Calculated properties

compound	symmetry	theory	spin moment of Re [μB]
Cd₂Re₂O₇	Fd3̄m	optB86b-vdW	0.00